Computed values

Compound	Symmetry	System	experiment	Method	Bulk modulus B0 [GPa]
dhcp La	P63/mmc	on the r2SCAN structure	bulk modulus 27.9 GPa (α, dhcp)	RPA	28